Computed values

Compound & Symmetry & Functional & Result \\
\hline
trigonal WSnS₂Se₂ & #164 & DFT-LDA & cell volume per atom 20.5 Å3/atom \\
monoclinic Ta₂VCo₂Ni & #12 & PET-OMat-S (machine-learned potential) & min. optical phonon freq. at Γ (imag. as negative) 98.69 cm^-1 \\